Al0.75Ga0.25N/In0.0625Al0.25Ga0.6875N on GaN(0001) by HSE06+SOC (remark: this method failed a lab check: barrier for holes) -> VBO (Al$_{0.75}$Ga$_{0.25}$N relative to In$_{0.0625}$Al$_{0.25}$Ga$_{0.6875}$N) -0.267 eV